Computed values

W3Mo2, (100) film, about 13 Å thick ({211} on the underlying cubic axes), with Ru for the outermost W
functional: GGA-PBE
DOS within ~0.2 eV of E$_F$: 0.921 states/eV per atom